First-principles data

Ga₃Ru₂NiSc₃ (space group P6̄2m, No. 189) was studied in r2SCAN, where its mean interband ε″ (800–2500 nm) equals 48.
GaPdLaN (space group P4/nmm, No. 129) was studied in r2SCAN, where its mean interband ε″ (800–2500 nm) equals 10.
Within r2SCAN, PdBa₂Ge₆ (space group P3̄m1, No. 164) is found to have a mean interband ε″ (800–2500 nm) of 23.
Within r2SCAN, Ni₂ScCaSi₄ (space group Amm2, No. 38) is found to have a mean interband ε″ (800–2500 nm) of 23.
Within r2SCAN, RhCoFe₄Si₂ (space group P4̄m2, No. 115) is found to have a mean interband ε″ (800–2500 nm) of 21.
Within r2SCAN, InAu₂Ag₂ (space group C2/c, No. 15) is found to have a mean interband ε″ (800–2500 nm) of 43.
Within r2SCAN, RuTiC (space group P6̄2m, No. 189) is found to have a mean interband ε″ (800–2500 nm) of 21.
In₂ZnRh (space group P6₃/mmc, No. 194) was studied in r2SCAN, where its mean interband ε″ (800–2500 nm) equals 18.
Within r2SCAN, Ni₄Pa₃Si₄ (space group Immm, No. 71) is found to have a mean interband ε″ (800–2500 nm) of 34.
Gd6FeBi2 (space group P-62m) was studied in r²SCAN+rVV10, where its mean interband ε″ (800–2500 nm) equals 21.
Within r2SCAN, Cu₂Pd (space group C2/m, No. 12) is found to have a mean interband ε″ (800–2500 nm) of 22.
AuAgHf₄ (space group P4/mmm, No. 123) was studied in r2SCAN, where its mean interband ε″ (800–2500 nm) equals 32.